Simulation summary

Within DFT (PBEsol), a two-dimensional (2D) nanosheet of Mo1 S1 Se1 (both in-plane lattice constants changed by +2%) (remark: doubtful) is found to have an ionization potential (IP) of 5.9 eV.